HSE03 run on tetragonal Hf1 Pd1 Zn4 [P4/mmm, No. 123], neutral Pd-on-Zn antisite (13-fold site), simulation box of 24 atoms finished: density of states within about 0.4 eV of the Fermi level = 0.414 states/eV per atom
DFT-HSE06 run on ScAgSe2 [P-421m] finished: theoretical widest gap near the Fermi level = 1.400 eV, theoretical gap between filled and empty levels = 1.400 eV
DFT-HSE06 run on tetragonal Ge1 Ir3 (101) [I4/mcm, No. 140], film thickness 8.8 Å finished: theoretical band gap = 0.00 eV
DFT-HSE06 run on trigonal Ag3 Au1 In2 [P3m1, No. 156], Mg at the Ag position (site 4 of 6), 1 out of 24 finished: substitution energy = -0.40 eV
AM05 run on tetragonal Ge1 Pb4 Te5 (110) [I4, No. 79], film thickness 14.2 Å finished: ionization energy = 4.38 eV
DFT-r2SCAN run on tetragonal B4 Ni1 Y1 [I4/mmm, No. 139] finished: density of states within about 0.4 eV of the Fermi level = 0.251 states/eV per atom
DFT-r2SCAN run on MnFeHfSi2 [I-4m2] finished: density of states within about 0.4 eV of the Fermi level = 0.414 states/eV per atom, spin polarisation near the Fermi level = 15.45 %, largest spin moment on one atom = 2.774 μB
DFT-PBEsol run on tetragonal Co8 Ga1 [I4/mmm, No. 139] finished: lattice constant a = 7.417 Å, lattice constant c = 3.486 Å, density = 9.370 g/cm³, mean distance to the nearest neighbour = 2.398 Å, shortest distance between two atoms = 2.377 Å